First-principles data

| compound | symmetry | case | functional | remark | result |
|---|---|---|---|---|---|
| InAs | F-43m | in biaxial tension in (111), equal strains in the plane, free along its normal | r²SCAN | on a k-mesh that may miss the band edges | computed band gap (at 0% biaxial strain) 0.00 eV; computed band gap (at 0.8% biaxial strain) 0.00 eV; computed band gap (at 2% biaxial strain) 0.00 eV; computed band gap (at 4% biaxial strain) 0.13 eV; computed band gap (at 6% biaxial strain) 0.19 eV; computed band gap (at 8% biaxial strain) 0.00 eV |
| Ruddlesden–Popper (RP) compound Ba4Zr3O10 | - | (001)-oriented film under 0% biaxial strain, space group I4/mmm | r2SCAN+rVV10 | not checked against measurements | share of O in the valence band edge 0.99; share of Zr in the conduction band edge 0.89; share of Ba in the conduction band edge 0.07 |